[r²SCAN on r²SCAN+rVV10 geometries] bare (110) face of RuAl, intact adsorbed HCl, surface concentration Γ = 1.00 nm⁻² (remark: at best metastable, as a reacted form is lower): work function with the adsorbate = 4.30 eV
[GGA-PBEsol] diamond-cubic Ge, Pt interstitial defect, at the energy minimum of the migration path (remark: the same calculation in r2SCAN missed its lab check): relaxation volume (charge 0) = 17.5 Å³
[HSE06 on r²SCAN+rVV10 geometries] a free-standing (100) film of 8 cation layers cut from tetragonal (P42/nmc) ZrO2, indexed on a 3.6 × 3.6 × 5.2 Å cell, with 3 × (O replaced by NH) on each face per 37 Å² cell (remark: not checked against measurements): energy of the crystal that it was cut from relative to the bulk monoclinic (P21/c) phase = 95.3 meV per cation
[r²SCAN] RuSi in Pm-3m, slip by 1/2[11-1] on (112): slip vector length = 2.523 Å
[r²SCAN] InGaZnO₄ (amorphous), O atom (bonded to 1 In, 1 Ga and 1 Zn; 3.30 Å from the defect) at an O vacancy (charge +2; the missing O was bonded to 2 In and 1 Zn; nearest metals Zn at 2.1 Å, In at 2.2 Å, In at 2.4 Å, Ga at 3.1 Å and Ga at 3.4 Å) (remark: not checked against measurements; a learned potential made the glass; without the cell's charged background, about 0.2 eV higher per unit of positive charge; with the core hole its sign may differ): initial-state O 1s binding-energy shift (relative to its element's mean in the defect-free film) = -0.28 eV, initial-state O 1s binding-energy shift (relative to the same atom without the defect) = 0.45 eV
[HSE] quartz (SiO₂) in P3₂21, complex formed by a B atom occupying a Si lattice site and a Mg atom occupying a Si lattice site, charge -2, spin 1/2, about C1 symmetry, nucleus: Si with 4 O at 1.59 to 1.62 Å, 3.48 Å from the atom with the most spin (remark: the isotropic part lacks core polarization): principal ²⁹Si hyperfine value (smallest in size) = 0.69 MHz, principal ²⁹Si hyperfine value (middle in size) = 1.79 MHz, principal ²⁹Si hyperfine value (largest in size) = 2.28 MHz
[RPBE//r²SCAN+rVV10] H-terminated AlN(0001), reaction Ga(CH3)3(g) + H* → Ga(CH3)2* + CH4(g) (exchange with a surface group; the molecule's C atom bonds to the surface group's H atom, and the rest of the molecule stays on the surface) at a surface Al atom, three-quarters of the surface atoms H-terminated, A = 1.00 nm² per cell (remark: not checked against measurements; other bonds change too; the product isn't quite the equation's): reverse barrier (from the adsorbed products) = 1.47 eV
[rev-vdW-DF2] atomic F adsorbed on Si-terminated MnP-type RhSi(011) (axes b < a < c): shortest bond from adsorbate F to surface Si = 1.62 Å
[B2GP-PLYP-D3(BJ)//ωB97X-D3(BJ)] gas-phase DEA reaction e⁻ + CuCl → Cu + Cl⁻ (remark: not checked against measurements): thermochemical threshold energy at 0 K = 0.14 eV
[rev-vdW-DF2] subsurface nitrogen occupying an interstitial position in Si-terminated tetragonal MoSi₂(112), most stable subsurface site at depths of 2.15 to 4.3 Å, 1.2 N per nm²: height of N above the clean surface's top atoms = -3.41 Å, distance from N to the nearest Si = 1.76 Å, distance from N to the nearest Mo = 2.00 Å, Bader charge of N = -1.96 e
[rev-vdW-DF2] CrB-type ScSi: formation energy = -0.9 eV/atom
[optB88-vdW on rev-vdW-DF2 geometries] bare (001)-oriented monoclinic HfO₂ surface, ordered monolayer of the thiol C11H24S (R-SH → RS* + H*, R = undecyl, H* on a surface anion), molecular coverage 2.53 nm⁻², 2 per periodic cell (remark: this kind of calculation missed its lab check; such changes were mostly too negative; includes a rearrangement of the surface): change in work function on coating (the step in the vacuum level, with no band bending) = -0.52 eV